First-principles data

crystal  space group  method  result
N₆TiZr₅  P-3m1, #164  isotropic Eliashberg theory in r2SCAN  isotropic Eliashberg Tc 13.2 K
Sc2TeS  P63/mmc  r2SCAN  atomic volume 21.1 Å³/atom